First-principles data

formula	space group	case	functional	calculated electronic band gap [eV]
CdHgZn4O6	P3m1	-	PBEsol	0.00
K2S3	Cmc21	+2.4% uniaxial strain along [100]	HSE12	2.75
Cu$_{2}$HgGeS$_{2}$Se$_{2}$	Fmm2, #42	-	B3PW91	1.12
BaMgO$_{2}$	P4/nmm, #129	-	r2SCAN0	5.23
W2Sn3SSe9	P3m1	-	LDA	0.00
MgZn$_{5}$S$_{6}$	C222, #21	uniaxial ε_[001] = -3%, ε$_{⊥}$ = 0	r2SCAN	2.97
FeCo$_{10}$Ni	Pmm2, #25	at 15 gigapascals	HSEsol	0.00
Hf$_{2}$WSi$_{3}$C$_{6}$	P3m1, #156	-	r2SCAN	0.00
ScIrAl	P-62m, #189	-	HISS	0.00
Sc$_{6}$AlGaO	P4/nmm, #129	-	HSE06	0.00
C$_{6}$F$_{15}$P	R-3, #148	at 6 gigapascals	r2SCANh	5.87
MnFeZn4	Immm	+3.38% shear strain between [100] and [001]	HISS	0.00
zinc metagermanate	P2$_{1}$/m, #11	-	LC-ωPBE	9.12
VRh$_{7}$	P-6m2, #187	-	r2SCAN	0.00
ZnGaNO	Pca21	+3% uniaxial strain along [100]	PBEsol	1.18
YNi$_{2}$Zn	Pmma, #51	[100]–[001] shear strain: +3.6%	LDA	0.00
Y$_{6}$AgIn$_{5}$	Cmmm, #65	+0.8% [001] uniaxial strain	r2SCAN	0.00
Mo$_{4}$AlGeC$_{2}$	P-6m2, #187	(10-10) in-plane biaxial strain of -2.4%	r2SCAN	0.00
HgInBr4	P-1	-	r2SCAN+rVV10	2.56
IrCu$_{5}$	P4/mmm, #123	-	r2SCAN+SOC	0.00
K$_{2}$MnGeF$_{6}$	R-3, #148	up-up-down magnetic order	r2SCAN50	7.77
Co$_{2}$TaSi$_{2}$	I4/mmm, #139	-	PBEsol	0.00
CoFe$_{7}$B$_{4}$	Amm2, #38	at 6 gigapascals	PBEsol	0.00
TiRuAl$_{2}$	F-43m, #216	-	QSGW	0.84
Ru3Co2Al5	R-3m	at 12 GPa	LDA	0.00
YSc$_{3}$In$_{2}$N$_{6}$	Amm2, #38	(001) in-plane biaxial strain of -3.6%	HSE06	1.73
PbRuO$_{3}$	P2$_{1}$/m, #11	-	vdW-DF2	0.52
potassium hexafluoroantimonate	R-3, #148	lattice parameters set to KUF$_{6}$ values	PBEsol	4.95
Mg$_{2}$InAl$_{2}$	P2/m, #10	-	HSEsol+SOC	0.00
Pd$_{5}$ZnBi	P4/mmm, #123	-	PBEsol+DMFT	0.00
ordered CdS$_{0.25}$Se$_{0.5}$Te$_{0.25}$	Amm2, #38	at 4 gigapascals	HSE06	1.17
V$_{3}$Mo$_{5}$	P4/mmm, #123	-	PBEsol+SOC	0.00